{"compound": "ZrTiAs", "space_group": "I4/mmm", "system": "(101) surface, ending in As over Ti", "method": "r2SCAN meta-GGA", "workfunction [eV]": 4.23}
{"compound": "Sc₄GeTe₃", "space_group": "Cmmm", "system": "(110) slab, terminated by a half-occupied layer of Te, with 2 Sc beneath", "method": "r2SCAN meta-GGA", "workfunction [eV]": 4.50}
{"compound": "TaFeB (tantalum iron boride)", "space_group": "P6̄2m", "system": "(101̄0) slab, terminated by a half-occupied layer of Fe, with TaFeB beneath", "method": "r2SCAN meta-GGA", "workfunction [eV]": 4.42}
{"compound": "Cu3TeS3Cl", "space_group": "R3m", "system": "(11-20) surface, ending in CuTeSCl over Cu", "method": "r2SCAN meta-GGA", "workfunction [eV]": 5.48}
{"compound": "intermetallic ThIrAl", "space_group": "P6̄2m", "system": "(0001) slab, Ir₂Al₃-terminated, with Th₃Ir beneath", "method": "r2SCAN meta-GGA", "workfunction [eV]": 4.44}
{"compound": "ZrIr₃B₄ (zirconium iridium boride)", "space_group": "P6₃/m", "system": "(101̄0) slab, Ir-terminated, with ZrIr beneath", "method": "r2SCAN meta-GGA", "workfunction [eV]": 4.20}
{"compound": "intermetallic SrTiPt₂Al", "space_group": "I4̄m2", "system": "(101) slab, Ti-terminated, with Pt beneath", "method": "r2SCAN meta-GGA", "workfunction [eV]": 3.49}
{"compound": "intermetallic LaIrPtAl₂", "space_group": "P4/nmm", "system": "(001) slab, terminated by a half-occupied layer of La, with Pt beneath", "method": "r2SCAN meta-GGA", "workfunction [eV]": 2.31}
{"compound": "TiRuGe (titanium ruthenium germanide)", "space_group": "Ima2", "system": "(011) slab, Ti-terminated, with 2 Ge beneath", "method": "r2SCAN meta-GGA", "workfunction [eV]": 4.39}
{"compound": "Sr2InGa7", "space_group": "P-4m2", "system": "(001) surface, ending in half a plane of Sr over Ga and 2 Ga", "method": "r2SCAN meta-GGA", "workfunction [eV]": 2.89}
{"compound": "Pd₄Sb (palladium antimonide)", "space_group": "I4/m", "system": "(110) slab, terminated by a half-occupied layer of Sb, with Pd beneath", "method": "r2SCAN meta-GGA", "workfunction [eV]": 4.81}
{"compound": "CdIn4Sb4S", "space_group": "R3m", "system": "(10-11) surface, ending in half a plane of Sb over In and S", "method": "r2SCAN+rVV10", "workfunction [eV]": 4.56}
{"compound": "Zr₅Te₈ (zirconium telluride)", "space_group": "C2/m", "system": "(001) slab, Te-terminated, with 2 Zr beneath", "method": "r2SCAN+rVV10", "workfunction [eV]": 4.41}
{"compound": "intermetallic IrGa₃", "space_group": "P4₂/mnm", "system": "(001) slab, Ga-terminated, with a half-occupied layer of Ga and IrGa beneath", "method": "r2SCAN meta-GGA", "workfunction [eV]": 4.16}
{"compound": "YCoC₂ (yttrium cobalt carbide)", "space_group": "Amm2", "system": "(111) slab, C-terminated, with C and Y beneath", "method": "r2SCAN meta-GGA", "workfunction [eV]": 3.75}
{"compound": "Ti7WN8", "space_group": "Fm-3m", "system": "(110) surface, ending in Ti3WN4 over Ti4N4", "method": "r2SCAN meta-GGA", "workfunction [eV]": 3.41}
{"compound": "intermetallic Y₄Ni₃Pt", "space_group": "Pm", "system": "(001) slab, Y-terminated, with Ni and Pt beneath", "method": "r2SCAN meta-GGA", "workfunction [eV]": 2.55}
{"compound": "Ta₂GaC (tantalum gallium carbide)", "space_group": "R3m", "system": "(0001) slab, Ga-terminated, with Ta and C beneath", "method": "r2SCAN meta-GGA", "workfunction [eV]": 4.53}
{"compound": "intermetallic ZrMn₄Al", "space_group": "F4̄3m", "system": "(100) slab, terminated by a half-occupied layer of Mn, with Zr beneath", "method": "r2SCAN meta-GGA", "workfunction [eV]": 3.79}
{"compound": "intermetallic TaW", "space_group": "P4/nmm", "system": "(100) slab, TaW-terminated, with TaW beneath", "method": "r2SCAN meta-GGA", "workfunction [eV]": 4.04}
{"compound": "LaNiC₂ (lanthanum nickel carbide)", "space_group": "Amm2", "system": "(011) slab, La-terminated, with C beneath", "method": "r2SCAN meta-GGA", "workfunction [eV]": 2.66}
{"compound": "intermetallic Sr₅In₂Bi₆", "space_group": "Pbam", "system": "(100) slab, terminated by Bi (out of SrBi), with Sr (out of SrBi₂), In, Sr, Bi, SrBi, 2 Bi (out of SrBi₂), Sr (out of SrBi) and In beneath", "method": "r2SCAN+rVV10", "workfunction [eV]": 3.33}
{"compound": "intermetallic HoPdGa", "space_group": "Pnma", "system": "(100) slab, terminated by a half-occupied layer of Ho, with Ga beneath", "method": "r2SCAN meta-GGA", "workfunction [eV]": 3.47}
{"compound": "WMo", "space_group": "Fd-3m", "system": "(100) surface, ending in half a plane of WMo over WMo", "method": "r2SCAN meta-GGA", "workfunction [eV]": 3.71}